r²SCAN-L run on Pb₂Sn₂MgTe₅ (R3m) (remark: doubtful: it includes the strain energy of another functional's geometry) finished: formation enthalpy = -0.48 eV atom⁻¹
DFT (LDA) run on Fe₃TlCd₂ (P4/mmm) finished: formation enthalpy = 0.51 eV atom⁻¹
DFT (PBEsol) run on Hf2ZrSnO8 (I-42m) finished: formation enthalpy = -3.12 eV atom⁻¹
DFT (LDA) run on ZrS (zirconium monosulfide) (P6₃mc) finished: formation enthalpy = -1.30 eV atom⁻¹
RPA@r²SCAN run on LiNbRhIn (F-43m) finished: formation enthalpy = -0.42 eV atom⁻¹
GAM run on Sr₂HfZrP₄ (Imma) (remark: doubtful: it includes the strain energy of another functional's geometry) finished: formation enthalpy = -0.50 eV atom⁻¹
rev-vdW-DF2 run on PtMo₂Se₄Te₂ (P-6m2) finished: formation enthalpy = -0.40 eV atom⁻¹
BLYP run on Nb₂S₅ (Pnma) (remark: doubtful: it includes the strain energy of another functional's geometry) finished: formation enthalpy = -0.81 eV atom⁻¹
hybrid DFT (HSE06) run on Zr3Ru3GeSi2 (P-62m) (remark: doubtful: it includes the strain energy of another functional's geometry) finished: formation enthalpy = -1.01 eV atom⁻¹
DFT (r2SCAN) run on CoCu₄In₃ (P3m1) finished: formation enthalpy = 0.32 eV atom⁻¹
DFT (LDA) run on BiSb₃P₄S₄ (P1) finished: formation enthalpy = -0.06 eV atom⁻¹
DFT (LDA) run on Sr2CaAsPO8 (R3m) (remark: doubtful: it includes the strain energy of another functional's geometry) finished: formation enthalpy = -2.89 eV atom⁻¹
SOGGA11 run on ZrTa₃Si₂ (Fmm2) finished: formation enthalpy = -0.52 eV atom⁻¹
DFT (PBEsol) run on LaW₂Si₂C (P4/mmm) finished: formation enthalpy = -0.46 eV atom⁻¹
hybrid DFT (HSE06) run on PbCd₂ZnSe₄ (Cm) finished: formation enthalpy = -0.65 eV atom⁻¹
hybrid DFT (HSE06) run on Nb₂WMoCo₈ (P3m1) (remark: doubtful: a missing or small moment may come from starting with too little spin, or none) finished: formation enthalpy = 0.53 eV atom⁻¹
DFT (PBEsol) run on Mn₁₆SnGe (C2/m) finished: formation enthalpy = 0.00 eV atom⁻¹
DFT (LDA) run on InScSe₂ (P4/mmm) (remark: doubtful: it includes the strain energy of another functional's geometry) finished: formation enthalpy = -0.97 eV atom⁻¹
hybrid DFT (HSE06) run on NaNiTl2F6 (I4/mmm) (remark: doubtful: it includes the strain energy of another functional's geometry) finished: formation enthalpy = -2.13 eV atom⁻¹
DFT (PBEsol) run on TiNiFe₂Ir₂Al₂ (P-4m2) (remark: not the ground state) finished: formation enthalpy = -0.50 eV atom⁻¹
DFT (r2SCAN) run on Be₄CdSe₂Te₃ (R3m) finished: formation enthalpy = -0.58 eV atom⁻¹
hybrid DFT (HSE06) run on ZrTa2Se4Te2 (P3m1) (remark: doubtful: it includes the strain energy of another functional's geometry) finished: formation enthalpy = -0.90 eV atom⁻¹
DFT (PBEsol) run on Ga₆AlN₃As₄ (R3m) finished: formation enthalpy = -0.16 eV atom⁻¹
r²SCAN+SOC run on Ti6Sc2N (P-3m1) finished: formation enthalpy = -0.42 eV atom⁻¹